An O atom (neighbours Zn at 1.98 Å (which has 4 O), Zn at 2.02 Å (4 O), In at 2.17 Å (5 O), In at 2.37 Å (6 O)) in amorphous In-Zn oxide (In:Zn = 1:3) (defect-free, quenched sample 6, 1 eV broadening, energy scale calibrated to ZnO's measured peak) was studied in LAK with a full core hole on r²SCAN geometries (remark: such values missed their lab check; a learned potential made the glass), where its rising-edge energy at 0.25 Mb in the O K-edge absorption spectrum equals 531.43 eV, its centroid energy of the O K-edge absorption spectrum between 528 and 548 eV equals 538.02 eV, its photon energy of the 1st of 3 absorption maxima at the oxygen K edge equals 533.6 eV, its energy position of oxygen K-edge XANES peak 2 of 3 equals 536.9 eV and its energy position of peak 3 of 3 in the O K-edge absorption spectrum equals 541.5 eV.
An O atom (neighbours Ga at 1.85 Å (which has 4 O), In at 2.21 Å (6 O), In at 2.21 Å (6 O), Ga at 2.22 Å (5 O)) in amorphous In-Ga-Zn-O (In:Ga:Zn = 3:2:1) (melt-quench model no. 4, without defects, 1 eV smearing, energy calibration from the experimental ZnO peak position) was studied in r²SCAN with half a core hole (remark: such values missed their lab check; a learned potential made the glass), where its rising-edge energy at 0.25 Mb in the O K-edge absorption spectrum equals 531.72 eV, its centroid energy of the O K-edge absorption spectrum between 528 and 548 eV equals 538.92 eV, its photon energy of the 1st of 3 absorption maxima at the oxygen K edge equals 534.9 eV, its energy position of oxygen K-edge XANES peak 2 of 3 equals 538.2 eV and its energy position of peak 3 of 3 in the O K-edge absorption spectrum equals 543.5 eV.
Within r²SCAN with a full core hole, an O atom (neighbours Zn at 2.00 Å (which has 4 O), Zn at 2.00 Å (5 O), In at 2.08 Å (5 O), Ga at 2.15 Å (5 O)) in amorphous In-Ga-Zn oxide (In:Ga:Zn = 1:1:4) (defect-free, quenched sample 6, 1 eV broadening, energy scale calibrated to ZnO's measured peak) (remark: such values missed their lab check; a learned potential made the glass) is found to have a rising-edge energy at 0.25 Mb in the O K-edge absorption spectrum of 531.72 eV, a centroid energy of the O K-edge absorption spectrum between 528 and 548 eV of 538.72 eV, a photon energy of the 1st of 2 absorption maxima at the oxygen K edge of 533.8 eV and an energy position of oxygen K-edge XANES peak 2 of 2 of 540.4 eV.
Within r²SCAN with half a core hole, an O atom (neighbours Ga at 1.82 Å (which has 4 O), Ga at 1.89 Å (4 O), Ga at 1.93 Å (4 O)) in Ga2O3 with an amorphous structure (melt-quench model no. 5, without defects, 1 eV smearing, energy calibration from the experimental ZnO peak position) (remark: such values missed their lab check; a learned potential made the glass) is found to have a rising-edge energy at 0.25 Mb in the O K-edge absorption spectrum of 533.20 eV, a centroid energy of the O K-edge absorption spectrum between 528 and 548 eV of 539.35 eV, a photon energy of the 1st of 3 absorption maxima at the oxygen K edge of 534.7 eV, an energy position of oxygen K-edge XANES peak 2 of 3 of 536.3 eV and an energy position of peak 3 of 3 in the O K-edge absorption spectrum of 538.3 eV.
Within r²SCAN with a full core hole, an O atom (neighbours Ga at 1.99 Å (which has 5 O), Zn at 1.99 Å (4 O), Ga at 2.02 Å (5 O), Zn at 2.13 Å (4 O)) in amorphous gallium zinc oxide with an atomic Ga:Zn ratio of 2:1 (melt-quench model no. 4, without defects, 1 eV smearing, energy calibration from the experimental ZnO peak position) (remark: such values missed their lab check; a learned potential made the glass) is found to have a rising-edge energy at 0.25 Mb in the O K-edge absorption spectrum of 532.47 eV, a centroid energy of the O K-edge absorption spectrum between 528 and 548 eV of 538.65 eV, a photon energy of the 1st of 2 absorption maxima at the oxygen K edge of 534.3 eV and an energy position of oxygen K-edge XANES peak 2 of 2 of 543.7 eV.
An O atom (neighbours In at 2.06 Å (which has 5 O), In at 2.10 Å (5 O), In at 2.17 Å (5 O); 2.54 Å from the defect) at an O vacancy (charge 0; the missing O was bonded to 3 In and 1 Ga; nearest metals Ga at 1.5 Å, In at 2.2 Å, In at 2.2 Å, In at 2.8 Å and In at 3.6 Å) in amorphous In-Ga-Zn-O (In:Ga:Zn = 10:1:1) (broadening of 1 eV, energy axis shifted so the ZnO peak matches experiment) was studied in LAK with a full core hole on r²SCAN geometries (remark: such values missed their lab check; a learned potential made the glass; the structure isn't a minimum in HSE06; includes a lasting rearrangement of the glass), where its rising-edge energy at 0.25 Mb in the O K-edge absorption spectrum equals 530.57 eV, its centroid energy of the O K-edge absorption spectrum between 528 and 548 eV equals 537.96 eV, its photon energy of the 1st of 4 absorption maxima at the oxygen K edge equals 532.2 eV, its energy position of oxygen K-edge XANES peak 2 of 4 equals 535.8 eV, its energy position of peak 3 of 4 in the O K-edge absorption spectrum equals 539.9 eV and its O K-edge XANES peak energy (peak 4 of 4) equals 543.7 eV.
An O atom (neighbours Ga at 1.86 Å (which has 4 O), Ga at 1.90 Å (4 O), Ga at 1.92 Å (4 O); 3.82 Å from the defect) at an O vacancy (charge +2; the missing O was bonded to 1 In and 2 Ga; nearest metals In at 1.9 Å, Ga at 2.0 Å, Ga at 2.6 Å, Ga at 2.7 Å and In at 3.3 Å) in amorphous In-Ga oxide (In:Ga = 1:5) (1 eV broadening, energy scale calibrated to ZnO's measured peak) was studied in LAK with a full core hole on r²SCAN geometries (remark: such values missed their lab check; a learned potential made the glass; includes a lasting rearrangement of the glass), where its rising-edge energy at 0.25 Mb in the O K-edge absorption spectrum equals 533.38 eV, its centroid energy of the O K-edge absorption spectrum between 528 and 548 eV equals 538.63 eV, its photon energy of the 1st of 2 absorption maxima at the oxygen K edge equals 535.8 eV and its energy position of oxygen K-edge XANES peak 2 of 2 equals 539.1 eV.
Within LAK with a full core hole on r²SCAN geometries, an O atom (neighbours Ga at 1.85 Å (which has 4 O), In at 2.06 Å (4 O), Zn at 2.06 Å (4 O); 3.37 Å from the defect) at an O vacancy (charge +2; the missing O was bonded to 1 In, 1 Ga and 1 Zn; nearest metals Ga at 2.0 Å, Zn at 2.3 Å, In at 2.8 Å, Ga at 3.1 Å and Zn at 3.1 Å) in amorphous In-Ga-Zn-O (In:Ga:Zn = 1:4:1) (broadening of 1 eV, energy axis shifted so the ZnO peak matches experiment) (remark: such values missed their lab check; a learned potential made the glass; includes a lasting rearrangement of the glass) is found to have a rising-edge energy at 0.25 Mb in the O K-edge absorption spectrum of 531.45 eV, a centroid energy of the O K-edge absorption spectrum between 528 and 548 eV of 538.32 eV, a photon energy of the 1st of 3 absorption maxima at the oxygen K edge of 534.1 eV, an energy position of oxygen K-edge XANES peak 2 of 3 of 536.6 eV and an energy position of peak 3 of 3 in the O K-edge absorption spectrum of 542.1 eV.
An O atom (neighbours Ga at 1.83 Å (which has 4 O), Ga at 1.88 Å (4 O), Ga at 2.11 Å (5 O)) in amorphous Ga-Zn oxide (Ga:Zn = 1:1) (defect-free, quenched sample 7, 1 eV broadening, energy scale calibrated to ZnO's measured peak) was studied in r²SCAN with half a core hole (remark: such values missed their lab check; a learned potential made the glass), where its rising-edge energy at 0.25 Mb in the O K-edge absorption spectrum equals 532.60 eV, its centroid energy of the O K-edge absorption spectrum between 528 and 548 eV equals 539.00 eV, its photon energy of the 1st of 3 absorption maxima at the oxygen K edge equals 535.7 eV, its energy position of oxygen K-edge XANES peak 2 of 3 equals 540.4 eV and its energy position of peak 3 of 3 in the O K-edge absorption spectrum equals 545.4 eV.
An O atom (of a hydroxyl; neighbours Ga at 1.88 Å (which has 5 O), In at 2.21 Å (6 O); H at 0.971 Å; 0.97 Å from the defect) at interstitial H (charge +1; as a hydroxyl; nearest metals Ga at 2.4 Å, In at 2.4 Å, Zn at 2.5 Å, Ga at 2.6 Å and Ga at 2.9 Å) in amorphous In-Ga-Zn-O (In:Ga:Zn = 2:3:1) (broadening of 1 eV, energy axis shifted so the ZnO peak matches experiment) was studied in r²SCAN with half a core hole (remark: such values missed their lab check; a learned potential made the glass), where its rising-edge energy at 0.25 Mb in the O K-edge absorption spectrum equals 534.17 eV, its centroid energy of the O K-edge absorption spectrum between 528 and 548 eV equals 540.22 eV, its photon energy of the 1st of 3 absorption maxima at the oxygen K edge equals 536.8 eV, its energy position of oxygen K-edge XANES peak 2 of 3 equals 539.6 eV and its energy position of peak 3 of 3 in the O K-edge absorption spectrum equals 542.9 eV.
Within LAK with a full core hole on r²SCAN geometries, an O atom (neighbours Ga at 1.88 Å (which has 4 O), In at 2.27 Å (5 O), In at 2.28 Å (6 O), In at 2.30 Å (6 O)) in amorphous indium gallium oxide with an atomic In:Ga ratio of 2:1 (melt-quench model no. 5, without defects, 1 eV smearing, energy calibration from the experimental ZnO peak position) (remark: such values missed their lab check; a learned potential made the glass) is found to have a rising-edge energy at 0.25 Mb in the O K-edge absorption spectrum of 532.18 eV, a centroid energy of the O K-edge absorption spectrum between 528 and 548 eV of 538.15 eV, a photon energy of the 1st of 2 absorption maxima at the oxygen K edge of 533.8 eV and an energy position of oxygen K-edge XANES peak 2 of 2 of 538.2 eV.
A hydroxyl's O at interstitial H (charge +1) in amorphous InGaZnO4 of low density (5.53 g/cm³) was studied in r²SCAN with a full core hole (remark: such values missed their lab check; a learned potential made the glass; some sites aren't minima in HSE06; some sites include a lasting rearrangement of the glass), where its mean O K-edge absorption onset over 37 sites (cross-section threshold 0.25 Mb, 1 eV broadening, calibrated to the measured ZnO peak) equals 533.43 eV, its O K-edge XANES onset energy (minimum across 37 sites, 0.25 Mb cross-section criterion, 1 eV broadening, energy scale aligned with the measured ZnO peak) equals 532.38 eV, its onset energy E_onset of the O K absorption edge at 0.25 Mb (largest of 37 site values, 1 eV broadening, calibrated against the measured ZnO peak) equals 534.52 eV, its 1σ spread in the O K-edge onset energy across 37 sites equals 0.54 eV, its mean O K-edge onset energy of the 7 sites coordinated by 1 Ga and 2 Zn (at a cross section of 0.25 Mb, 1 eV broadening, aligned to the experimental ZnO peak) equals 534.09 eV and its photon energy at which the O K-edge absorption cross-section rises to 0.25 Mb (mean of the 6 sites where the absorber is bonded to 2 In, 1 eV broadening, calibrated on the experimental ZnO peak) equals 533.03 eV.